Simulation summary

Q: What does PBEsol on HSE06 geometries give for the Ti_{Zr}-N_{O} associate in baddeleyite (zirconium dioxide) (charge +2, spin 1/2, on the O site with 3 Zr at a mean 2.09 Å, about C1 symmetry, nucleus: O with 1 Ti at 1.94 Å and 2 Zr at 2.14 to 2.23 Å, 2.47 Å from the atom with the most spin)?
A: The ¹⁷O hyperfine coupling (Axx + Ayy + Azz)/3 is -9.68 MHz, the anisotropic part b of the ¹⁷O hyperfine interaction (A∥ = a_iso + 2b) is -10.9 MHz, the nuclear quadrupole coupling constant of ¹⁷O is -1.30 MHz and the site spin magnetisation (Voronoi-cell integration) is 0.072 electrons.

Task: estimate the DD-PBE0 on HSE06 geometries result for the F_{O}-Ag_{Zn} associate in zincite (zinc(II) oxide) (charge +1, spin 1/2, about Cs symmetry, nucleus: Zn with 4 O at 1.96 to 1.98 Å, 3.53 Å from the atom with the most spin).
Answer: ⁶⁷Zn quadrupolar coupling constant CQ 3.18 MHz and site spin magnetisation (Voronoi-cell integration) 0.005 electrons

Task: estimate the r²SCAN+rVV10 result for acetylacetone (enol) adsorbed on bare Ru(10-10) (coverage 1.09 per nm², intact) (remark: this method missed its lab check).
Answer: adsorption energy (negative if bound) -2.57 eV

Q: What does harmonic transition-state theory on r²SCAN+rVV10//rev-vdW-DF2 give for decomposition of adsorbed CH2CH to adsorbed CH2 and adsorbed CH on the Ir(100) surface (remark: the same calculation in rev-vdW-DF2 missed its lab check on barriers)?
A: The log10 k_fwd (s⁻¹) at 200 °C is 3.6, the log10 k_fwd (s⁻¹) at 300 °C is 5.3, the log10 k_fwd (s⁻¹) at 400 °C is 6.4 and the log10 of the reverse rate constant in s⁻¹ at 300 °C, per site at unit coverages is 0.9.

Q: What does PBEsol on HSE06 geometries give for Cd on Si's site in α-quartz SiO2 [P3221] (charge +2, spin 2, about C2 symmetry, nucleus: O with 2 Si at 1.59 to 1.63 Å, 2.47 Å from the atom with the most spin, mean of 2 alike) (remark: a lower, rearranged state exists; the ground state is unsure)?
A: The ¹⁷O hyperfine coupling (Axx + Ayy + Azz)/3 is -0.61 MHz, the anisotropic part b of the ¹⁷O hyperfine interaction (A∥ = a_iso + 2b) is -5.42 MHz, the nuclear quadrupole coupling constant of ¹⁷O is -4.46 MHz and the site spin magnetisation (Voronoi-cell integration) is 0.133 electrons.

Task: estimate the G0W0@ωB97X-D3(BJ)//ωB97X-D3(BJ) result for gaseous NbCl5(OMe2) (name: pentachloro(dimethyl ether)niobium) (remark: not checked against measurements).
Answer: negative of the energy of occupied level 1 relative to vacuum, counted from the highest, degenerate levels grouped 10.6 eV, negative of the energy of occupied level 2 relative to vacuum, counted from the highest, degenerate levels grouped 11.2 eV, negative of the energy of occupied level 3 relative to vacuum, counted from the highest, degenerate levels grouped 11.2 eV, negative of the energy of occupied level 4 relative to vacuum, counted from the highest, degenerate levels grouped 11.7 eV, negative of the energy of occupied level 5 relative to vacuum, counted from the highest, degenerate levels grouped 11.8 eV and negative of the energy of occupied level 6 relative to vacuum, counted from the highest, degenerate levels grouped 12.6 eV

Task: estimate the PBE0-D3(BJ)//ωB97X-D3(BJ) result for the polar dissociation channel e⁻ + WCl5(THF)(g) → WCl4(THF)⁺(g) + Cl⁻(g) + e⁻ (thf: tetrahydrofuran) (remark: not checked against measurements).
Answer: 0 K thermochemical limit for the reaction 6.50 eV

Q: What does optB88-vdW//rev-vdW-DF2 give for SiH3CH3(ads) on Si-terminated t-WSi2(112) (O precoverage = 12.9 nm⁻²) (slab area 1.24 × 10⁻¹⁴ cm² per cell) (remark: the same calculation in rev-vdW-DF2 missed its lab check on clean surfaces; the surface itself rearranges; may include a further rebuilding of the surface; it binds differently on the clean surface)?
A: The ΔΔE_ads vs. clean surface (positive = weaker binding) is -0.31 eV.